## baddeleyite (zirconia), Ta–Sc complex (Ta_Zr–Sc_Zr), charge +1, spin 1/2, about C1 symmetry, nucleus: Ta with 7 O at 1.94 to 2.22 Å, part of the defect, 4.83 Å from the atom with the most spin
HSE06 hybrid DFT results
remark: transition-metal guests' couplings missed their lab check; the PAW potential made test molecules' isotropic parts too large; the isotropic part lacks core polarization; in a test radical the isotropic part was over 25% off the all-electron value
principal ¹⁸¹Ta hyperfine value (smallest in size): -0.71 MHz
principal ¹⁸¹Ta hyperfine value (middle in size): -0.83 MHz
principal ¹⁸¹Ta hyperfine value (largest in size): -0.89 MHz